Computed values

| formula | case | functional | remark | result |
|---|---|---|---|---|
| α-cristobalite SiO2(101) with a single-silanol density of 4.9 nm⁻² | band of the Si-O stretch of OH bonded to Si (mixed with the motion of the slab's own bonds; 2 modes per cell) at the reacting site after the step O-H* + HfBr4 → O-HfBr3* + HBr, cell area 1.6 nm² | rev-vdW-DF2 | the product may have lower forms | mean length of the stretching bonds 1.640 Å |
| reaction Ru(acac)2(CO)2* → Ru(acac)(CO)2* + acac* on Al-terminated RuAl(100) | acac: acetylacetonate | harmonic transition-state theory on optB88-vdW//rev-vdW-DF2 | the same calculation in rev-vdW-DF2 missed its lab check on barriers | log10 of the forward rate constant in s⁻¹ (200 °C) 9.9; log10 of the forward rate constant in s⁻¹ (300 °C) 10.8; log10 of the forward rate constant in s⁻¹ (400 °C) 11.4; log10 of the backward rate constant in s⁻¹ (300 °C, per site at unit coverages) -9.1; log10 of the reaction probability per collision from the gas (300 °C) 0.0 |
| InGaZnO4 in the amorphous phase | O atom (bonded to 3 In and 1 Zn; 2.83 Å from the defect) at an O vacancy holding one H (charge +1; as H on metal; the missing O was bonded to 2 In and 2 Zn; nearest metals Zn at 1.9 Å, In at 2.0 Å, In at 2.4 Å, Zn at 2.5 Å and Zn at 3.8 Å) | r2SCAN | not checked against measurements; a learned potential made the glass; without the cell's charged background, about 0.2 eV higher per unit of positive charge; with the core hole its sign may differ | initial-state O 1s binding-energy shift (relative to its element's mean in the defect-free film) -0.24 eV; initial-state O 1s binding-energy shift (relative to the same atom without the defect) 0.24 eV |
| (10-14)[1-210] symmetric tilt grain boundary in AlB2-type TiB2 | - | r2SCAN | not checked against measurements | work of separation 5.19 J/m² |